| Crystal | Space group | Case | Functional | Remark | Result |
|---|---|---|---|---|---|
| Ti2GaN | P63/mmc | W substituting for Ga, 1 in 8 | r2SCAN | - | substitution energy 2.05 eV |
| tetragonal C₂Y | I4/mmm, no. 139 | Ba on the Y site (Ba(Y)), 1-in-8 replacement | HSE06 | - | density of states within about 0.4 eV of the Fermi level 0.226 states/eV per atom |
| Ag₄CaSr₃ | P4/mmm, no. 123 | - | r2SCAN | - | lattice constant a 5.449 Å; lattice constant c 7.678 Å |
| GeHfO₄ | I4₁/a, no. 88 | Ir on the Hf site (Ir(Hf)), 1-in-10 replacement | r2SCAN+rVV10 | - | substitution energy 11.86 eV |
| Ag₅Cu₃ | Pmm2, no. 25 | In on the Ag site (In(Ag)) (next to 7 Ag and 6 Cu), 1-in-20 replacement | SG4 | - | density of states within about 0.4 eV of the Fermi level 0.293 states/eV per atom |
| Al₄RhRu₃ (1 0 0) | I4/mmm, no. 139 | 10.5 Å thick | PBEsol | doubtful | density of states within about 0.2 eV of the Fermi level 0.722 states/eV per atom |
| MgNi₆Ti₅ | C2/m, no. 12 | - | PBEsol | - | density of states within about 0.4 eV of the Fermi level 1.051 states/eV per atom |
| Al₄O₇V | Cmcm, no. 63 | neutral O vacancy (Vac(O)) (site 3 of 3), 24-site supercell | PBEsol+DMFT | - | largest lasting moment of a d shell in the paramagnet 2.960 μB; largest instantaneous moment of a d shell 3.015 μB |
| BaMoO₄ | C2/c, no. 15 | Si on the Mo site (Si(Mo)), 1-in-4 replacement | rMS-RPBEl | doubtful: it includes the strain energy of another functional's geometry | substitution energy 2.43 eV |
| NbMo3S4Se4 | Cm | - | r2SCAN | doubtful: it includes the strain energy of another functional's geometry | formation energy -0.93 eV per atom |
| Au₃In₄ | C2/m, no. 12 | neutral Au vacancy (V(Au)) (next to 1 Au and 7 In), supercell of 28 atoms, under gold-rich conditions | HSE06 | doubtful: it includes the strain energy of another functional's geometry | formation energy 1.20 eV |
| In2AlAs2Sb | Cm | (010) surface, 8.6 Å film | r2SCAN | - | surface energy 0.55 J/m² |
| Ge₃NiPt₅ | Amm2, no. 38 | - | PBEsol | - | bulk modulus 200 GPa |
| GaPtSc (0 1 0) | Pnma, no. 62 | 6.5 Å thick | r2SCAN+SOC | - | calculated band gap 0.00 eV |
| BaO₈SrW₂ | I-4m2, no. 119 | - | SevenNet-l3i5 (machine-learned potential) | - | shear modulus (Hill average) 12.94 GPa; Young's modulus (Hill average) 35.80 GPa; elastic constant C11 91.79 GPa; elastic constant C12 16.72 GPa; elastic constant C13 33.16 GPa; elastic constant C33 118.4 GPa |
| GaGeNb₄ (1 0 1) | P4/mcc, no. 124 | 4.0 Å thick | vdW-DF2 | doubtful: it includes the strain energy of another functional's geometry | surface energy 1.41 J/m² |
| Ni₃Pt | R-3m, no. 166 | - | r2SCAN | - | bulk modulus 222 GPa |
| AuCu₂Mg | F222, no. 22 | - | r2SCAN | - | bulk modulus 119 GPa |
| HfTaNb6 | Amm2 | - | PBEsol | - | density of states within about 0.4 eV of the Fermi level 1.378 states/eV per atom |
| Pt₈S₇Se | P1, no. 1 | - | HSE06 | - | calculated band gap 1.22 eV |
| Ag₂AlCu | P2/m, no. 10 | neutral Cu vacancy (V(Cu)), 32-site supercell | HSE06 | - | density of states within about 0.4 eV of the Fermi level 0.235 states/eV per atom |
| As₅La₆P (0 1 0) | C2/m, no. 12 | 6.5 Å thick | GAM | - | work function 3.24 eV |
| CGaTa₂ MAX phase | P6₃/mmc, no. 194 | P on the C site (P(C)), 1-in-8 replacement | PET-OMAD-S (machine-learned potential) | - | substitution energy 1.79 eV |
| C₂Hf₄SeSn | P-6m2, no. 187 | Br on the Se site (Br(Se)), 1-in-4 replacement | LDA | doubtful: it includes the strain energy of another functional's geometry | substitution energy 0.95 eV |
| Cu₃S₂Te₂V | Cmm2, no. 35 | - | r2SCAN+rVV10 | - | calculated widest gap near the Fermi level 0.668 eV; calculated gap between filled and empty levels 0.668 eV |
| Mo₆NbV | P4/mmm, no. 123 | - | BEEF-vdW | - | density of states within about 0.4 eV of the Fermi level 0.571 states/eV per atom |
| Al₃In₂P₃Sb₂ | Imm2, no. 44 | - | AK13 | - | hole mass (harmonic mean over directions) 0.350 m_e |
| S₄Sb₆Te₅ | C2/m, no. 12 | - | PET-MAD-S 1.6+D3(BJ) (machine-learned potential) | - | bulk modulus 31 GPa |
| Mg₃O₈V₂ (0001) | R-3m, no. 166 | 9.1 Å thick | r2SCAN | - | electron affinity 5.61 eV |
| Fe2NiGa | P4/mmm | Pt substituting for Ni, 25% Pt | PBEsol+DMFT | - | largest lasting moment of a d shell in the paramagnet 1.950 μB; largest instantaneous moment of a d shell 2.406 μB |
| Ti2InN | P63/mmc | - | LDA | - | density of states within about 0.2 eV of the Fermi level 0.557 states/eV per atom |
| S₆SeSn₄Te | Cm, no. 8 | In on the Sn site (In(Sn)) (next to 5 S and 1 Te), 1-in-8 replacement | HSE06 | - | calculated widest gap near the Fermi level 0.311 eV; calculated gap between filled and empty levels 0.000 eV; net spin moment of the cell 1 μB; largest spin moment on one atom 0.466 μB |